Simulation summary

When one Nb adatom at the A step of Ir(111), the step with a square microfacet is calculated with transition-state theory on RPBE with r2SCAN+rVV10's prefactor (remark: the same calculation in r2SCAN+rVV10 missed its lab check on barriers), the Γ_hop per path for step descent at 25 °C is 1.8e-05 s⁻¹, the Γ_hop per path for step descent at 100 °C is 0.051 s⁻¹, the Γ_hop per path for step descent at 250 °C is 440 s⁻¹ and the Γ_hop per path for step descent at 400 °C is 68000 s⁻¹.